| Compound | Case | Functional | Remark | log10[k_des(product) (s⁻¹)] at 250 °C |
|---|---|---|---|---|
| amorphous SiO₂ functionalized with 4.1 Si-CH₃ groups per square nanometer | reaction Mo(CO)6 → Mo(CO)5* + CO, 1.45 nm² supercell, gas pressure 10 Pa | transition-state theory on ωB97M-V//r2SCAN+rVV10 | not checked against measurements; may include the release of crowding strain; one patch of a glass that a learned potential made; the slab may have a lower form | 13.0 |